{"formula": "tetragonal Ag4Au4Cu", "sg": "I-42m", "xc": "HSE", "N(E) within ~0.2 eV of EF [states/eV per atom]": 0.224}
{"formula": "tetragonal SSbSc", "sg": "P4/nmm", "xc": "PET-OMat-S (machine-learned potential)", "E_form [eV/atom]": -1.06}
{"formula": "monoclinic Br4Cl2CsLiTe", "sg": "C2", "case": "external pressure of 4 GPa", "xc": "GGA-PBEsol", "calculated Eg^dir [eV]": 2.288}
{"formula": "trigonal Co6Ge4Pt", "sg": "P3m1", "xc": "r²SCAN", "remark": "doubtful", "lowest optical-branch frequency at the BZ center (negative for an imaginary mode) [cm⁻¹]": -252.8}
{"formula": "cubic CrFeSe6Sr2", "sg": "Fm-3m", "xc": "AM05", "calculated band gap Eg [eV]": 0.00}
{"formula": "trigonal S2Se6Sn3W", "sg": "P3m1", "xc": "HSE", "N(E) within ~0.4 eV of EF [states/eV per atom]": 0.116}
{"formula": "beta-plutonium(III) oxide", "case": "+2.4% axial strain in the [11-20] direction", "xc": "MACE-MPA-0 (machine-learned potential)", "strain energy [meV per atom]": 2.144, "σ_uniaxial (tensile > 0) [GPa]": 1.963}
{"formula": "hexagonal MoSeTe3W", "sg": "P-6m2", "xc": "r2SCAN+rVV10", "calculated band gap Eg [eV]": 0.42}
{"formula": "Sr4MgZn3", "sg": "Cmmm", "xc": "GGA-PBEsol", "volume per atom [Å3/atom]": 29.5}
{"formula": "trigonal GeSi2", "sg": "P-3m1", "xc": "GGA-PBEsol", "E_form [eV/atom]": 0.03}
{"formula": "tetragonal AuCaCd3", "sg": "I4mm", "xc": "LDA", "N(E) within ~0.2 eV of EF [states/eV per atom]": 0.486}
{"formula": "tetragonal IrMnRuTi", "sg": "P4_2/mmc", "xc": "r²SCAN", "elastic modulus C13 [GPa]": 174.4, "elastic modulus C33 [GPa]": 347.3, "elastic modulus C44 [GPa]": 136.9, "largest atomic spin magnetic moment [μB]": 3.741, "ν_VRH": 0.285, "longitudinal acoustic velocity (polycrystalline average) [km s⁻¹]": 5.709}
{"formula": "trigonal S2Se2Te2W3", "sg": "P3m1", "case": "ε_biax = -3% in the (0001) plane, all other strains zero", "xc": "HSE06+D3(BJ)", "calculated Eg^dir [eV]": 1.162, "strain energy [meV per atom]": 33.25, "average in-plane stress (σxx + σyy)/2 (tensile > 0) [GPa]": -9.417}
{"formula": "monoclinic Ag2Cu2Pd3", "sg": "C2/m", "xc": "PET-OMat-S (machine-learned potential)", "remark": "without LO-TO splitting", "top zone-centre optical mode [cm⁻¹]": 198}
{"formula": "tetragonal Li2MoNaO4", "sg": "P-42_1m", "xc": "r2SCAN-L", "total magnetic moment per atom [μB/atom]": 0.10}
{"formula": "orthorhombic As4In2MgSn", "sg": "Aem2", "xc": "PET-MAD-S 1.6 (machine-learned potential)", "compression modulus [GPa]": 52}
{"formula": "rhombohedral Ga5N4Sb", "sg": "R3m", "case": "biaxially strained by +1% in the (0001) plane", "xc": "GFN1-xTB (tight binding)", "volume per atom [Å3/atom]": 15.1}
{"formula": "orthorhombic Mo2ReTe8V", "sg": "Imm2", "xc": "PBEsol+DMFT", "largest lasting magnetic moment of any d shell in the paramagnetic regime [μB]": 0.084, "instantaneous d-shell moment (maximum over sites) [μB]": 1.915}
{"formula": "rhombohedral AlAs3Ga4N2", "sg": "R3m", "case": "+2% axial strain in the [1-100] direction", "xc": "SevenNet-l3i5 (machine-learned potential)", "volume per atom [Å3/atom]": 18.3}
{"formula": "orthorhombic CdCo6Hg2Si3", "sg": "Cmmm", "xc": "HSE", "remark": "doubtful: it includes the strain energy of another functional's geometry", "E_form [eV/atom]": 0.12}
{"formula": "trigonal BiFTe", "sg": "P3m1", "xc": "PBEsol+D3(BJ)", "remark": "doubtful: it relaxed to a cell whose proportions differ from the given one's by over 8%", "orientationally averaged effective hole mass (harmonic average) [m₀]": 0.324}
{"formula": "K2FeFCl4", "sg": "P4/mmm", "xc": "r²SCAN", "remark": "not the ground state", "volume per atom [Å3/atom]": 25.5}
{"formula": "orthorhombic molybdenum diarsenide", "sg": "Cmc2_1", "case": "biaxially strained by -2% in the (001) plane", "xc": "HSE", "calculated band gap Eg [eV]": 0.00, "experimental value": "unstrained MoAs2 (C2/m): band gap 0 eV (a metal, no gap)"}
{"formula": "trigonal AsGa2In4P5", "sg": "P3m1", "case": "under uniaxial strain of +4.5% in the [1-100] direction, other dimensions fixed", "xc": "evGW0@r2SCAN", "calculated Eg^dir [eV]": 0.643}